RuAl (Pm-3m), unsupported 1.9-nm-thick nanosheet with (110) faces, made, 9 layers of atoms, upper face decorated with ordered fluorine adatoms at an areal density of 7.9 nm⁻² by RPBE on rescaled r2SCAN geometries (remark: not checked against measurements) => adsorption energy per F atom (against ½ F2, negative if bound, without zero-point energy) -3.27 eV